DFT results

* HfPtS2Se2 [Pm], -3% uniaxial strain along [010]: PBEsol calculated minimum vertical band gap 0.418 eV
* PdFePtNi [Pmmm]: r2SCAN+rVV10 magnetization M 1.3 μB per atom